Simulation summary

Within HSE06 on r2SCAN geometries, an O atom (neighbours Ga at 1.89 Å (which has 5 O), Ga at 1.89 Å (4 O), Ga at 1.94 Å (4 O); 2.77 Å from the defect) at an O vacancy (charge +1; the missing O was bonded to 3 Ga; nearest metals Ga at 1.7 Å, Ga at 2.1 Å, Ga at 2.4 Å, Ga at 2.6 Å and Ga at 3.3 Å) in am-Ga2O3 (remark: a learned potential made the glass; this form is never the stable one in HSE06) is found to have a spin-up minus spin-down s-electron count in the atomic PAW sphere of 0.008 electrons and a p spin population ρ_p inside the atom's PAW sphere of 0.049 electrons.
Within r2SCAN+rVV10, lanthanum- and cerium-doped Pca2_1 Hf0.5Zr0.5O2 with the two dopants on 6.25% and 3.12% of the cation sites respectively and 1.56% of the O sites vacant for charge compensation (fully relaxed, single Zr15Hf14La2CeO63 SQS) is found to have a mean static relative permittivity at constant strain of 24.9, a clamped static relative permittivity along a (long axis) of 21.5, an ε_b at fixed strain (static) of 26.1 and a clamped static relative permittivity along the polar axis c of 27.0.
Within r2SCAN+rVV10, a short-circuited MoSi2(001)/Hf0.5Zr0.5O2(001)/MoSi2(001) capacitor with a ferroelectric Pca2_1 film and Si-terminated electrodes (8 cation planes thick, ordered alloy, tetragonal MoSi2 strained to fit the film, abrupt single-domain model, polarization counted from cubic fluorite) (remark: not checked against measurements) is found to have an internal electric field along the film normal (positive along the polarization) of 3.9 MV/cm.
the gas-phase dissociation GeMeI3⁺ (rearranged) → GeMeI2⁺ + I was studied in ωB97M-V//ωB97X-D3(BJ) (remark: not checked against measurements), where its E_diss at 0 K equals 0.78 eV.
Within TASK on r2SCAN geometries, gallium-doped SiGe (F-43m) with a dopant concentration of 7.3×10²⁰ atoms/cm³ (3.12% of the germanium replaced) (ordered alloy, periodically repeated neutral dopants, lattice constants fixed at the undoped r2SCAN values, no SOC) (remark: not checked against measurements) is found to have an energy difference between the valence band edge and the Fermi level (E_v − E_F) of 0.322 eV and a height of the conduction-band minimum (CBM) above the Fermi energy of 1.373 eV.
Within r2SCAN meta-GGA, ferroelectric Pca21-phase Hf0.5Zr0.5O2 with uncompensated V_O (1.56% of O sites) (epitaxially strained to the (001) plane of the polar phase at -2% biaxial strain, in its own lowest-energy orientation, single Hf16Zr16O63 SQS) (remark: not checked against measurements) is found to have a minimum pseudocubic lattice parameter of 4.951 Å, an intermediate pseudocubic lattice constant of 5.158 Å and a pseudocubic long-axis length of 5.280 Å.
The etch step HCl(g) → Cl (on 1 Zr) + H (on 1 O) (HCl splitting its H-Cl bond, starting over Zr and O) on fluorinated monoclinic ZrO2(-111), with 18.0 F per nm² (A_cell = 1.33 nm²) was studied in r2SCAN+rVV10 (remark: the saddle covers only a later part of the step; the surface is metastable, as it has a lower form), where its zero-point energy term ΔZPE in the reaction barrier from the adsorbed state equals -0.04 eV and its zero-point energy difference, transition state minus isolated reactants equals 0.01 eV.
Within harmonic transition-state theory on RPBE//rev-vdW-DF2, the elementary step MoO2(CH3)Br* + * → MoO2Br* + CH3* on Mo(110) is found to have a log10(k_f/s⁻¹) at 200 °C of 8.9, a log10(k_f/s⁻¹) at 300 °C of 9.6, a log10(k_f/s⁻¹) at 400 °C of 10.1 and a log₁₀(k_−1/s⁻¹), reverse step, per site with θ = 1 for each reacting adsorbate, T = 300 °C of 6.4.
the gas-phase dissociative electron attachment e⁻ + InMe2(OSiMe3) → InMe(OSiMe3)⁻ + CH3 was studied in r2SCAN-D4//ωB97X-D3(BJ) (remark: not checked against measurements), where its 0 K thermochemical limit for the reaction equals 0.52 eV.
Within ωB97X-D3(BJ), TiBr4 + SiH2Cl2 → TiHBr3 + SiHBrCl2 (gas-phase ligand exchange) is found to have a transition-state entropy at 298 K and 1 bar (relative to the separated reactants, singlet path) of -161.3 J/(mol K) and a zero-point contribution to the transition-state enthalpy (relative to the separated reactants, singlet path) of 3.7 kJ/mol.
Within rev-vdW-DF2, the reaction NH3* + F* → NH2* + HF* on Rh(111) precovered with 6.0 N per nm² (slab cell with a surface area of 1.01 nm²) (remark: this method missed its lab check on clean surfaces' barriers; the layer has a lower arrangement that the search missed; a lower minimum lies just before the saddle) is found to have a transition-state energy relative to the separately adsorbed reactants of 0.92 eV.
Within r2SCAN + Kubo-Greenwood on PBEsol geometries, randomly distributed S_Al substitutional defects in AlRu in Pm-3m, No. 221 (24% of Al sites, equivalent to 11.8 per 100 total lattice sites, no thermal vibrations, isotropic average) (remark: not checked against measurements) is found to have a ρ_res of 49.9 micro-ohm cm and a residual resistivity per unit defect concentration of 4.2 μΩ cm per % of sites.
The point defect Zn_Si in beta-Si3N4 (direction-averaged, q = -2, n_def = 1e20 cm⁻³, carrier-phonon scattering not included) was studied in PBEsol (partly with r2SCAN force constants) + T-matrix and Boltzmann transport (remark: the same calculation in r2SCAN missed its lab check on dopants that give free carriers; the defect's scattering is probably a little low; may not be converged in the phonon mesh; this method makes the pure crystal's conductivity far too high; a defect's relative effect may be much too large), where its phonon thermal conductivity degradation (T = 300 K) equals 60 %.
The point defect N_i in m-HfO2 (charge 0, spin 1/2, about C1 symmetry, nucleus: O with 1 N at 1.39 Å and 3 Hf at 2.17 to 2.30 Å, 1.39 Å from the atom with the most spin) was studied in HSE06 hybrid DFT, where its a_iso(¹⁷O) equals -20.4 MHz, its axial component of the ¹⁷O hyperfine tensor, (A∥ − A_iso)/2 equals -35.3 MHz, its ¹⁷O quadrupolar coupling constant C_Q equals -9.72 MHz, its EFG asymmetry parameter η equals 0.28, its Voronoi spin population of the atom equals 0.186 electrons and its site-projected net spin of s character (PAW sphere) equals 0.003 electrons.
Within r2SCAN meta-GGA, a-La2O3/a-SiO2 interface with a nearby oxygen vacancy (1.8 Å into the amorphous La2O3 from interface 1, total charge +1, reaction: H in the O vacancy → the vacancy + H on a nearby anion) (remark: one path at one site in one model; a lower spin state wasn't relaxed; not checked against measurements) is found to have an energy barrier from the initial state to the transition state of 2.47 eV, an energy of the transition state relative to the final state of 0.30 eV and an energy change of the reaction (products minus reactants) of 2.17 eV.
Within optB88-vdW//rev-vdW-DF2, the reaction Ir(C2H4)2(acac)(g) + 3 (CH3)2NNH2(g) → Ir(s) + 3 CH3NCH2(g) + 2 C2H4(g) + 3 HCN(g) + 2 CO(g) + 13/2 H2(g) (acac: acetylacetonate) (remark: this method missed its lab check, putting depositions too far uphill) is found to have a reaction energy from total electronic energies of 7.95 eV, a Δ_rG at 200 °C, p_i = 1 bar for every gas of -2.78 eV, a Δ_rG at 300 °C, p_i = 1 bar for every gas of -4.60 eV and a Δ_rG at 400 °C, p_i = 1 bar for every gas of -6.43 eV.
The reaction O-H* + MoCl5 → O-MoCl4* + HCl at a full inhibitor layer of aniline (bound by aniline + OH* → C6H6N* + H2O; 2.7 per nm²) on amorphous MoO3 with 4.1 OH per nm² (a model of molybdenum's native oxide) (1.46 nm² cell, gas at 10 Pa) was studied in transition-state theory on r2SCAN+rVV10 (remark: not checked against measurements; a higher saddle may lie on the way; a structure isn't fully relaxed; from a constrained structure, not a true saddle; one patch of a glass that a learned potential made; with estimated vibrations), where its Arrhenius E_a of the reaction from the adsorbed state at 400 °C equals 0.61 eV, its log10 of the first-order pre-exponential factor for reaction of the adsorbed species in s⁻¹ at 400 °C equals 13.2, its log10 of the surface reaction rate constant relative to the adsorbed state, k in s⁻¹, T = 400 °C equals 8.6, its log10 of the reverse rate constant in s⁻¹ at 400 °C equals 9.4 and its base-10 logarithm of the reactive sticking coefficient, 400 °C equals -1.1.
Within r2SCAN meta-GGA, an O atom (bonded to 1 In and 2 Ga; 2.71 Å from the defect) at interstitial H (charge -1; as H on metal; nearest metals Ga at 1.8 Å, In at 1.8 Å, In at 2.9 Å, Ga at 3.0 Å and Ga at 3.3 Å) in a-In-Ga-O (cation ratio In:Ga = 2:1) (remark: not checked against measurements; a learned potential made the glass; usually not the lowest form at this charge; without the cell's charged background, about 0.2 eV higher per unit of positive charge; with the core hole its sign may differ) is found to have an initial-state ΔBE(O 1s) vs. the O mean in the defect-free film of -0.20 eV and a change in the atom's initial-state O 1s binding energy on introducing the defect of -0.27 eV.
A step running parallel to [011] on Al-terminated (100) terraces of AlNi in Pm-3m, No. 221 (most stable PBEsol step-edge termination at mid-range chemical potentials (least coordinated atom: Al, CN 7), Al-deficient by 1 per step repeat unit referenced to crystal plus terraces, without reconstruction, 1 layer high, derived from the (3 -1 1) vicinal face with 6.1 Å terraces, atom considered: Al with CN 7 at cutoff radius 2.98 Å) was studied in DFT (PBEsol), where its atomic shift from the bulk-truncated position perpendicular to the vicinal plane (positive toward the vacuum) equals -0.11 Å and its average bond length change relative to bulk equals -2.3 %.
Within r2SCAN on HSE06 geometries, the (Ge_Si + Co_i) complex in diamond cubic Si (charge +1, spin 1, about C2v symmetry, nucleus: Si with 3 Si at 2.35 Å and 1 Ge at 2.39 Å, 4.58 Å from the atom with the most spin, mean of 2 alike) (remark: the isotropic part lacks core polarization) is found to have an isotropic part of the ²⁹Si hyperfine tensor of -4.19 MHz and a ²⁹Si dipolar hyperfine coupling T (A∥ = a_iso + 2T) of -0.73 MHz.
an isolated slab with 3 metal-atom layers built from bulk ferroelectric Pca21 Hf0.5Zr0.5O2 in the (110) orientation (P ∥ c, alternating Hf/Zr planes, unpassivated) was studied in LDA on r2SCAN+rVV10 geometries (remark: not checked against measurements; it may have no barrier to the lower form; only metastable), where its surface energy per unit area (mean of both faces) equals 2.0 J/m^2, its total energy relative to the bulk m-phase (P21/c) equals 1609.0 meV per cation and its absolute vacuum-level difference between the two surfaces equals 0.04 eV.
the gas-phase dissociation InH2(SMe) → InH(SMe) + H was studied in B2GP-PLYP-D3(BJ)//ωB97X-D3(BJ) (remark: not checked against measurements), where its bond dissociation energy at 0 K equals 2.87 eV.
gaseous MgHCl (name: chlorohydridomagnesium) was studied in ωB97M-V//ωB97X-D3(BJ) (remark: not checked against measurements), where its vertical ionization energy equals 10.99 eV, its adiabatic ionization potential equals 10.45 eV, its adiabatic EA equals 0.41 eV and its VDE (anion) equals 1.05 eV.
Within r2SCAN+rVV10, Cl/Ru(0001) with 11.9 Cl atoms nm⁻² adsorbed on the originally clean surface (0.76 nm² slab cell) is found to have an avg. Bader partial charge prior to modification, surface Ru binding 2 added Cl of -0.06 e, a mean Bader charge of surface Ru bonded to 2 added Cl, after modification of 0.29 e, a d_bb(Ru–Ru), mean over intact back bonds, before modification, surface Ru bonded to 2 added Cl of 2.656 Å and a mean bond distance from surface Ru carrying 2 added Cl to its back-bonded Ru neighbours, intact bonds, after modification of 2.657 Å.